Calculated properties

With mBEEF, we obtain for cubic CaHg3F8 (Pm-3m) a ΔE_mix vs. Fm-3m CaF2 and Fm-3m HgF2 of -0.711 meV atom⁻¹.